Computed values

Within r2SCAN+rVV10 with HSE06 band edges, Mg on Ga's site in Ba2GaGeN (P21/m) (in the growth that favours it most) (remark: further charges may be stable) is found to have an E_f(q = -1, EF = E_VBM) of 1.13 eV.
Ti at an interstitial site in cubic indium monophosphide (F-43m) (Δμ at the growth limit of lowest defect ΔHf) was studied in r2SCAN+rVV10 with HSE06 band edges (remark: further charges may be stable), where its E_f(q = +3, EF = E_VBM) equals 0.99 eV, its E_f(q = +2, EF = E_VBM) equals 1.50 eV and its E_f(q = +1, EF = E_VBM) equals 2.69 eV.
Substitutional O on the Sb site in As1 Ga4 Sb3 (I-42m) (Wyckoff position 4d (0, 0.5, 0.25), growth conditions most favorable for the defect) was studied in r2SCAN+rVV10 with HSE06 band edges, where its E_f(q = +1, EF = E_VBM) equals 2.81 eV, its E_f(q = -1, EF = E_VBM) equals 2.81 eV, its E_f(q = -2, EF = E_VBM) equals 4.00 eV and its E_f(q = -3, EF = E_VBM) equals 5.28 eV.
Within r2SCAN+rVV10 with HSE06 band edges, interstitial Br in praseodymium oxide bromide (PrOBr) (P4/nmm) (Δμ at the growth limit of lowest defect ΔHf) is found to have an E_f(q = +1, EF = E_VBM) of 2.98 eV, an E_f(q = 0, EF = E_VBM) of 4.84 eV and an E_f(q = -1, EF = E_VBM) of 6.98 eV.
Sr vacancy in Sr6SeS5 (C2/m) (site 8j at 0.25 0.33 0.75, in the growth that favours it most) was studied in r2SCAN+rVV10 with HSE06 band edges, where its E_f(q = +4, EF = E_VBM) equals 1.82 eV, its E_f(q = +3, EF = E_VBM) equals 1.81 eV, its E_f(q = +2, EF = E_VBM) equals 1.73 eV, its E_f(q = +1, EF = E_VBM) equals 2.68 eV, its E_f(q = 0, EF = E_VBM) equals 3.52 eV and its E_f(q = -1, EF = E_VBM) equals 3.66 eV.
Within r2SCAN with HSE06 band edges, substitutional Mg on the Cu site in Cu4 Na2 S3 (C2/m) (Wyckoff 4i, x = 0.48, y = 0, z = 0.62, growth conditions giving the defect its lowest formation energy) (remark: further charges may be stable) is found to have an E_f(q = +1, EF = E_VBM) of 1.02 eV and an E_f(q = -1, EF = E_VBM) of 2.49 eV.
Substitutional Si on the Ga site in Al2 Cu3 Ga1 Se6 (C2) (Δμ at the growth limit of lowest defect ΔHf) was studied in r2SCAN with HSE06 band edges (remark: further charges may be stable), where its E_f(q = +1, EF = E_VBM) equals -0.22 eV, its E_f(q = 0, EF = E_VBM) equals 1.53 eV and its E_f(q = -1, EF = E_VBM) equals 3.16 eV.
Within r2SCAN with HSE06 band edges, substitutional vanadium on the Ga site in Ba1 F1 Ga1 O4 Sr2 (I4/mcm) (Δμ at the growth limit of lowest defect ΔHf) (remark: further charges may be stable) is found to have an E_f(q = +2, EF = E_VBM) of -5.85 eV, an E_f(q = +1, EF = E_VBM) of -3.09 eV, an E_f(q = 0, EF = E_VBM) of 0.67 eV, an E_f(q = -1, EF = E_VBM) of 5.70 eV, an E_f(q = -2, EF = E_VBM) of 11.77 eV and an E_f(q = -3, EF = E_VBM) of 18.01 eV.